First-principles data

Crystal	Space group	System	Theory	Remark	Result	expt.
TbH<sub>2</sub>Br	R-3m, No. 166	-	r²SCAN, averaged at 300 K, over all directions	-	mean hole mass 0.28 mₑ	-
K<sub>2</sub>Si<sub>2</sub>O<sub>5</sub> (potassium disilicate)	C2/c, No. 15	(11-2) facet	r2SCAN	perhaps lowered by a distortion	surface energy 0.79 J/m²	-
SnTi<sub>3</sub>Dy<sub>4</sub>O<sub>14</sub>	R-3m, No. 166	neutral O vacancy, O-rich	r2SCAN	-	formation energy 4.41 eV	-
AgNO3	R3c	-	r2SCAN	-	magnetic moment 0.00 μB per atom	-
ScY<sub>3</sub>O<sub>6</sub>	Ia-3, No. 206	-	r²SCAN, of the electrons alone, at long wavelengths	-	birefringence 0.000; refractive index 1.971	-
(100)-oriented Ca<sub>4</sub>As<sub>2</sub>S surface	I-42d, No. 122	-	r2SCAN	may be polar	surface energy 1.00 J/m²	-
ordered GeSe<sub>0.75</sub>S<sub>0.25</sub>	Pmn2<sub>1</sub>, No. 31	-	r²SCAN+rVV10	-	formation energy -0.18 eV per atom	-
Ir<sub>6</sub>VTi<sub>5</sub>	Immm, No. 71	-	r2SCAN	-	largest atomic moment 1.50 μB; magnetisation 0.00 T; size of the spin polarisation at Fermi level 0.00 %; lead of parallel spins over the best other order -29 meV per magnetic atom	-
EuOBr (europium oxybromide)	P4/nmm, No. 129	-	r²SCAN+rVV10	-	density 6.71 g/cm³; energy above competing phases -111 meV/atom; cohesive energy 4.99 eV/atom; states at Fermi level 0.25 per eV per atom	density = 6.67 g/cm³
Tl<sub>3</sub>Dy<sub>5</sub>	I4/mcm, No. 140	-	r2SCAN	-	shear modulus 35 GPa; Young's modulus 87 GPa	-
Ru<sub>5</sub>W<sub>3</sub>B<sub>2</sub>	P4/mbm, No. 127	-	r2SCAN	-	formation energy -0.10 eV per atom	-
(001)-oriented W<sub>3</sub>Ta<sub>4</sub>Ti surface	Pmmm, No. 47	-	RPBE	-	adsorption energy of H by RPBE -0.963 eV	-
Zn<sub>2</sub>AgBO<sub>4</sub>	I-42m, No. 121	-	HSE06 with spin-orbit coupling where it matters, at 300 K	-	density-of-states mass of the electrons in HSE06 0.33 mₑ	-
Nb<sub>3</sub>Te<sub>4</sub>Se<sub>2</sub>	C2/m, No. 12	-	r²SCAN+rVV10	-	volume 25.2 Å³ per atom	-
(20-21)-oriented GaZr<sub>4</sub>N<sub>2</sub> surface	P6<sub>3</sub>/mmc, No. 194	-	r2SCAN	-	surface energy 1.87 J/m²	-
calcium-ferrite-type CaGa<sub>2</sub>O<sub>4</sub>	Pnma, No. 62	-	a search for hops corrected in HSE06 (with a learned potential, which alone relaxed some or all structures)	-	migration barrier for interstitial Cu along the easiest path, by HSE06 0.425 eV	-